hexagonal CaCu2Si [P6_3/mmc] by r²SCAN => shear modulus of elasticity 43.9 GPa, Young's modulus (Y) 110 GPa
SrIn2O4 [Pnma], temperature: 300 by Boltzmann equation in PET-MAD, on a structure that the potential relaxed and DFT didn't => direction-averaged lattice thermal conductivity at 300 K from the phonon BTE with a machine-learning interatomic potential 7.26 W/m·K, phonon thermal conductivity in the direction of highest conductivity at 300 K from Boltzmann transport calculations with an ML potential 11.25 W/m·K, lowest principal lattice thermal conductivity (LTC) at 300 K from a phonon BTE calculation with a machine learning potential (MLP) 5.18 W/m·K, lattice thermal conductivity anisotropy ratio κ_max/κ_min at 300 K (BTE, machine-learned potential) 2.17, Tr(κL)/3 of the isotope-pure crystal at 300 K from the phonon Boltzmann equation with an ML interatomic potential 7.27 W/m·K, mean relative phonon linewidth at 300 K (BTE, machine-learning potential) 1.96 %
cubic Li2MgSi [P-43m] by HSE => theoretical smallest valence-to-conduction band separation at the same k-point 0.60 eV, density ρ 1.73 g/cm³, ΔE vs. competing phases -22 meV/atom
orthorhombic B4Mg [Pnma] by LDA => net spin moment 0.0 μB/atom
SiC4N4H10 [P21] by an optimally tuned hybrid (PBE-based) => theoretical Eg^dir − Eg (optimally tuned hybrid) 0.00 eV, SR exact-exchange weight from optimal tuning 41.2 %, mean-square spread of the Wannier orbital chosen for optimal tuning 2.41 Å²
YCr2SbO8 [P21] by r2SCAN+U with the gap of HSE06, with independent particles => 365 nm k value of the film 0.31, film refractive index at 365 nm 2.56
spinel MgSc2Se4 by r²SCAN => density ρ 4.09 g/cm³, ΔE vs. competing phases -6 meV/atom, cohesive energy Ec 4.67 eV/atom
cubic double perovskite AlO6Sr2Ta by r²SCAN => density ρ 6.74 g/cm³, ΔE vs. competing phases -55 meV/atom, cohesive energy Ec 6.59 eV/atom
orthorhombic Se4SnZr [Imm2] by AMSET without the carriers' screening of phonons (r2SCAN's bands fitted to HSE06's, with spin-orbit coupling) => AMSET-calculated electron mobility μe at 600 K 16 cm²/(V s), maximum n-type power factor at 600 K (AMSET) 26.0 μW/(cm K²), AMSET thermopower at n = 10¹⁹ cm⁻³ and T = 600 K -477 μV K⁻¹, maximum n-type thermoelectric figure of merit at 600 K for an assumed κL 0.91, electron mobility μe at 600 K along the second-highest-mobility axis (AMSET) 3 cm²/(V s), Fröhlich scattering rate for electrons in the pristine material at 600 K 195.6 per ps
rhombohedral Al2Mo3O12 [R-3c] by HSE => theoretical smallest valence-to-conduction band separation at the same k-point 5.27 eV
normal spinel Ga2MnO4 by r2SCAN, with HSE06's ε∞ => ω_max(Γ) with LO–TO splitting 700 cm^-1
Cu2MgSiTe4 [I-42m] by AMSET without the carriers' screening of phonons (r2SCAN's bands fitted to HSE06's, with spin-orbit coupling) => AMSET-calculated mobility at 600 K for an electron concentration of 10¹⁹ cm⁻³ 57 cm²/(V s)
monoclinic Ca2MoO6Ta [P2_1/c] by r2SCAN+U => density ρ 6.14 g/cm³, ΔE vs. competing phases -35 meV/atom
trigonal HNV2 [P-3m1] by r²SCAN => volume per atom 8 Å³/atom
spinel MnSc2Se4 by HSE => theoretical VBM–CBM gap 1.9 eV
orthorhombic CdCsGdSe3 [Cmcm] by Meep, on r2SCAN with the gap of HSE06 => ER of the wire-grid polarizer (WGP) at 193 nm 30.7 dB, wire-grid transmission for the passed polarisation at 193 nm 27 %
BiIn3Te2 [P-3m1], (01-11) surface by r2SCAN+rVV10 => workfunction 4.3 eV
Mg2MnGa3 [R-3m] by r²SCAN => ΔHf -0.2 eV/atom
trigonal LuO6SbTi [P312] by r²SCAN => phonon thermal conductivity κph in the direction where it is highest, from the Boltzmann equation with r2SCAN at 300 K 9.10 W/m·K
AlTa2O6 [P42/mnm] by r²SCAN => lowest zone-center optical phonon frequency 85 cm^-1
orthorhombic AsCuGeS [Pca2_1] by r2SCAN+rVV10 => lowest zone-center optical phonon frequency 57 cm^-1, ω_max(Γ) with LO–TO splitting 387 cm^-1, largest principal static dielectric constant 15.7
(101) monoclinic Cd2HgS3 surface [Cc] by r2SCAN+rVV10 => surface formation energy 0.5 J/m2
Heusler Cu2InMn by r²SCAN => density ρ 8.39 g/cm³, ΔE vs. competing phases 25 meV/atom, cohesive energy Ec 3.41 eV/atom, DOS at the Fermi level 0.34 per eV per atom; vs experiment: density = 8.24 g/cm³ (Heusler)
rhombohedral H3LiMg [R3c] by HSE => theoretical smallest valence-to-conduction band separation at the same k-point 5.45 eV
tetragonal CdCu2Se4Si [I-42m], temperature: 300, bands: hse06, carriers: holes, doping: 19 by perturbation theory (r2SCAN) => high-frequency dielectric constant ε∞ used in the AMSET calculation 8.5
LaCu2Ga2 [I4/mmm], spin-orbit: if heavy by r2SCAN with the coupling to phonons => Sommerfeld constant from r2SCAN with any spin-orbit coupling correction included 11.62 mJ/(mol K²)
(102) monoclinic Ge2NiPd surface [P2_1/m], no spin by r²SCAN => workfunction 4.6 eV
orthorhombic CaO4Sc2 [Pnma] by G0W0@r2SCAN => theoretical minimum direct gap minus fundamental gap from G0W0, excluding exciton binding 0.00 eV
orthorhombic SeSi [Cmc2_1], temperature: 750 by r2SCAN+rVV10 => phonon thermal conductivity κph in the direction where it is highest, from the Boltzmann equation with r2SCAN at 750 K 5.69 W/m·K, average lattice thermal conductivity κL at 750 K without isotope scattering (Boltzmann transport equation, r2SCAN) 3.65 W/m·K, Γ_4ph/Γ_total of heat-carrying phonons at 750 K (r2SCAN, BTE) 28.9 %, phonon mean free path at 50% cumulative lattice thermal conductivity at 750 K (BTE, r2SCAN) 7.5 nm, r2SCAN phonon thermal conductivity in the a direction at 750 K from Boltzmann transport theory 5.69 W/m·K, b-axis κl at T = 750 K obtained by solving the BTE with the r²SCAN functional 0.50 W/m·K
monoclinic ordered In1.75Ga0.25O3 [C2/c] by HSE => theoretical VBM–CBM gap 2.7 eV
tetragonal Nb3Si [I-4] by r²SCAN => density ρ 7.47 g/cm³, ΔE vs. competing phases 46 meV/atom, cohesive energy Ec 6.42 eV/atom, DOS at the Fermi level 0.69 per eV per atom; vs experiment: Nb3Si (Ni3P type): density = 7.3 g/cm³
rhombohedral GeSc2Te4 [R-3m] by r2SCAN+rVV10 => shear modulus of elasticity 21 GPa, Young's modulus (Y) 53 GPa